Q: What does LAK ΔSCF on r2SCAN geometries give for a Ga atom (neighbours O at 1.81, 1.88 and 1.93 Å; H at 1.53 Å; nearest metal Zn at 2.77 Å; 1.53 Å from the defect) at an O vacancy holding two H (charge 0; as two H on metals; the missing O was bonded to 2 In and 1 Zn; nearest metals In at 2.0 Å, In at 2.1 Å, Zn at 2.2 Å, Ga at 2.9 Å and Zn at 3.3 Å) in amorphous InGaZnO₄ cooled from the melt at 3 K/ps (remark: not checked against measurements; a learned potential made the glass)?
A: The Ga 2p core-level binding energy shift relative to the Ga average in the defect-free film is -0.02 eV.